Simulation summary

Calculations on HgCsCl<sub>3</sub> (space group P3<sub>2</sub>21, No. 154) with an optimally tuned hybrid (PBE-based) yield a tuned short-range exact-exchange admixture of 42.8 % and a spread of the Wannier function used for tuning of 1.36 Å². With an optimally tuned hybrid (PBE-based), we obtain for Ba2CaNbO5(OH) (space group Cm) a tuned short-range exact-exchange admixture of 22.8 % and a spread of the Wannier function used for tuning of 1.46 Å². Calculations on indium(I) bromide (space group Cmcm, No. 63) with an optimally tuned hybrid (PBE-based) yield a tuned short-range exact-exchange admixture of 39.6 % and a spread of the Wannier function used for tuning of 2.73 Å². With an optimally tuned hybrid (PBE-based), we obtain for WSc<sub>2</sub>O<sub>6</sub> (space group P2<sub>1</sub>2<sub>1</sub>2<sub>1</sub>, No. 19) a tuned short-range exact-exchange admixture of 23.6 % and a spread of the Wannier function used for tuning of 1.13 Å². With an optimally tuned hybrid (PBE-based), we obtain for Zn<sub>2</sub>K<sub>2</sub>O<sub>3</sub> (space group P2<sub>1</sub>/c, No. 14) a tuned short-range exact-exchange admixture of 27.7 % and a spread of the Wannier function used for tuning of 1.14 Å². Calculations on LuLi<sub>2</sub>SbS<sub>4</sub> (space group C2, No. 5) with an optimally tuned hybrid (PBE-based) yield a tuned short-range exact-exchange admixture of 29.0 % and a spread of the Wannier function used for tuning of 2.09 Å². Calculations on SrIn2O4 (space group Pnma) with an optimally tuned hybrid (PBE-based) yield a tuned short-range exact-exchange admixture of 23.5 % and a spread of the Wannier function used for tuning of 1.24 Å². With an optimally tuned hybrid (PBE-based), we obtain for Th<sub>2</sub>Rb<sub>2</sub>P<sub>3</sub>F (space group R-3m, No. 166) a tuned short-range exact-exchange admixture of 14.3 % and a spread of the Wannier function used for tuning of 3.57 Å².